## O-vacancy defect near the interface of an amorphous Al<sub>2</sub>O<sub>3</sub> film on amorphous In<sub>3</sub>GaZn<sub>2</sub>O<sub>8</sub>, 5.2 Å into the amorphous Al2O3 from interface 1, at a site bonded to 4 Al
TASK results
remark: one site in one model; one charge is only metastable; the same calculation in HSE06 missed its lab check
defect level (+1/0) above E<sub>V</sub> of a-In<sub>3</sub>GaZn<sub>2</sub>O<sub>8</sub>: 2.61 eV

## near-interfacial V_In defect containing 2 added H atoms, a-HfO<sub>2</sub> on a-In<sub>3</sub>GaZn<sub>2</sub>O<sub>8</sub>, 3.2 Å into the amorphous In3GaZn2O8 from interface 1
DFT (r2SCAN) results
remark: one site in one model; one charge is only metastable; the glass itself may hold the carrier; includes a wider rearrangement of the stack; the same calculation in HSE06 missed its lab check
defect level (+3/+2) above E<sub>V</sub> of a-In<sub>3</sub>GaZn<sub>2</sub>O<sub>8</sub>: -0.49 eV